DFT-LDA predicts that B3N2P in Imm2 has a formation enthalpy of -0.77 eV/atom. r²SCAN gives the (10-10) facet of hexagonal Al1 Rh1 Th1 in P-62m (6.1 Å thick) a calculated band gap of 0.00 eV.